DFT results

[DFT (r2SCAN)] RuAl [Pm-3m, no. 221], pair of substitutional titanium (replacing aluminum) and interstitial oxygen atoms, CsCl structure type, 108 lattice sites, pair separation 3.43 Å, no common host nearest neighbours, O with 2 Al and 2 Ru nearest neighbours: relaxation volume change ΔV_rel on pairing = 0.0 Å^3, maximum host-atom displacement = 0.33 Å, partial charge on titanium from Bader analysis = 1.46 e, nearest Ti–Ru separation = 2.56 Å, offset Δr(Ti) from the lattice site = 0.07 Å, partial charge on oxygen from Bader analysis = -1.42 e
[DFT (r2SCAN)] Ru [P63/mmc, no. 194], pair of boron and nitrogen interstitials, 96-site supercell, B–N distance 4.30 Å, no shared host neighbors, B coordinated by 6 Ru and N by 6 Ru: relaxation volume change ΔV_rel on pairing = 0.1 Å^3, maximum host-atom displacement = 0.13 Å, partial charge on boron from Bader analysis = -0.04 e, nearest B–Ru separation = 2.02 Å, partial charge on nitrogen from Bader analysis = -1.09 e, nearest N–Ru separation = 2.00 Å
[DFT (r2SCAN)] Mo [Im-3m, no. 229], N_i–P_Mo defect pair, 108-site cell, d_pair = 3.52 Å, 2 host neighbors in common, CN(N–Mo) = 6: relaxation volume change ΔV_rel on pairing = 0.1 Å^3, maximum host-atom displacement = 0.37 Å, partial charge on nitrogen from Bader analysis = -1.50 e, nearest N–Mo separation = 1.93 Å, partial charge on phosphorus from Bader analysis = -1.00 e, nearest P–Mo separation = 2.66 Å